[DFT (PBEsol)] ScGaZnO4 in R3m, -0.75% biaxial strain in the (0001) plane: total (electronic + ionic) dielectric constant = 15.6
[DFT (PBEsol)] monoclinic ZnN6 in No. 5, +3% strain along the [100] axis, no transverse cell relaxation: total (electronic + ionic) dielectric constant = 4.9